Calculated properties

## BiPbKTeO₆ (space group R3̄, no. 148)
r²SCAN results
V/N: 17.1 Å³/atom